Computed values

compound	space group	system	functional	remark	work function φ [eV]
InSnBi	-	thin (100)-oriented layer, about 9 Å thick, with Au for the outermost In	vdW-DF	-	4.15
(1 1 0) PtAu4Ag surface	Cmc21	8.4 Å film	HISS	-	5.06
Hf4Sb2AsP	-	(11-20) film, about 8 Å thick, with Bi for the outermost P	DFT (r2SCAN)	-	4.19
(1 1 0) Ir2Rh surface	P4/mmm	7.6 Å film	rev-vdW-DF2	-	5.73
Sr2CoTcO6	I4/m	(100) surface, 8.2 Å film	DFT-PBEsol	not the ground state	4.50
Mg3RhCu2	-	thin (110)-oriented layer, about 9 Å thick, with In for the outermost Mg	HSEsol	-	4.53
(0 0 1) iron metagermanate clinopyroxene surface	C2/c	10.0 Å film	DFT-PBEsol	-	5.05
YAg2In	-	thin (110)-oriented layer, about 10 Å thick	hybrid DFT (HSE06)	-	3.80
Ag8Cu	-	thin (100)-oriented layer, about 9 Å thick ({731} on the underlying cubic axes), with Pd for the outermost Ag	DFT (r2SCAN)	-	4.47
(1 1 0) CoNiCu3Al5 surface	P4mm	6.2 Å film	HSEsol	doubtful	4.78
Ta2Rh2In	-	thin (001)-oriented layer, about 8 Å thick (on the ordered crystal's own axes), with V for the outermost Ta	MS-PBEl	-	3.22
(1 1 0) Al2SiSe surface	I-42d	6.0 Å film	r²SCAN+D3(BJ)	-	5.08
MnV2S6	C2/m	two-dimensional (2D) nanosheet, 2 layers	optPBE-vdW	doubtful	5.80
(1 1 0) Sr3Cu4Al2 surface	C2/m	8.0 Å film	optB88-vdW	-	2.28
(1 0 0) Sc2Pd2Ag surface	P4/mbm	14.7 Å film	r²SCAN+SOC	-	3.44
LuPtP	P-6m2	(11-20) surface, 8.1 Å film	DFT-PBEsol	-	4.16